DFT results

| Crystal | Symmetry | Case | Theory | Remark | Result |
|---|---|---|---|---|---|
| TiHfSi2O8 | C222 | neutral Hf monovacancy (V_Hf), 48-atom cell, from the pure elements | r²SCAN | - | defect formation enthalpy ΔHf 15.55 eV |
| HfZr2SnSe8 | P-3m1 | In substituting for Hf, 1 in 4 | r2SCAN+D3(BJ) | - | substitution energy E_sub 3.87 eV |
| K2NaMnCl6 | I4/m | Sr substituting for K, 1 in 6 | HSE | - | computed maximum gap around the Fermi energy 2.231 eV; computed occupied-unoccupied gap 0.529 eV; total magnetic moment per cell 13 Bohr magnetons; highest spin moment of any atom 4.544 Bohr magnetons |
| Pb2SrTe2Se | C2 | - | mBEEF | doubtful: it includes the strain energy of another functional's geometry | formation energy -0.97 eV atom⁻¹ |
| YLaPS | R3m | - | MACE-MPA-0 (machine-learned potential) | - | lowest optical-branch frequency at the BZ center (negative for an imaginary mode) 103.4 cm^-1 |
| In4La3Mg2 | C2/m | - | HSE | doubtful: it includes the strain energy of another functional's geometry | formation energy -0.57 eV atom⁻¹ |
| ScZrGe | P4/nmm | (001) surface, 7.5 Å film | DFT-LDA | doubtful: it includes the strain energy of another functional's geometry | surface energy σ 1.13 J m⁻² |
| Nb2CuSe6 | - | substitutional S on the Se site (S_Se) (site 2 of 3) in a sheet, 1 in 18 | MACE-MPA-0 (machine-learned potential) | - | substitution energy E_sub -0.17 eV |
| Pt2YLa2 | P4/mbm | - | WC | - | density of states within about 0.4 eV of the Fermi energy 0.980 states/eV per atom |
| Sn4Pd3 | P-1 | - | r²SCAN | - | density of states within about 0.4 eV of the Fermi energy 0.369 states/eV per atom |
| ordered Hf0.25Ti0.75Se2 | P-3m1 | - | rev-vdW-DF2 | - | average volume per atom 22.2 Å³/atom |
| PtFeSc2 | P4/mmm | - | GGA-PBEsol | - | formation energy -0.70 eV atom⁻¹ |
| CuAl6 | R-3 | - | r²SCAN | - | density of states within about 0.4 eV of the Fermi energy 0.380 states/eV per atom |
| La2Fe3 | P-3m1 | (10-10) surface, 10.5 Å film | r²SCAN | doubtful | electron work function 3.05 eV |
| SnInY(11-20) | P3m1 | 6.9 Å film | TASK | doubtful | electron work function 3.97 eV |
| AlPd2LaMg(1 0 0) | P4/nmm | 12.8 Å film | HSE | - | electron work function 3.46 eV |
| Hf4C3S | R-3m | neutral interstitial O (O_i), 32-atom cell | optPBE-vdW | - | density of states within about 0.4 eV of the Fermi energy 0.200 states/eV per atom |
| Sr3CaZn2 | P4/mmm | (110) surface, 10.9 Å film | PET-OMat-S (machine-learned potential) | - | surface energy σ 0.40 J m⁻² |
| Zr6CN2(10-10) | P-31m | 19.6 Å film | GGA-PBEsol | - | surface energy σ 2.08 J m⁻² |
| Al6NiCo | R3m | - | MACE-MPA-0 (machine-learned potential) | - | bulk modulus B 107 GPa |
| Sr2Pd5Au5 | Pmmm | Ba substituting for Sr (next to 6 Au and 12 Pd), 1 in 4 | HSE | doubtful: it includes the strain energy of another functional's geometry | substitution energy E_sub -0.09 eV |
| NbTaLu2O8 | P2 | - | r²SCAN | - | average volume per atom 11.9 Å³/atom |
| GaCuY2(1 1 0) | Fm-3m | 9.9 Å film | r²SCAN | - | surface energy σ 1.16 J m⁻² |
| Ta2Hf3S2Se8 | Cm | - | r2SCAN+rVV10 | - | density of states within about 0.4 eV of the Fermi energy 0.287 states/eV per atom |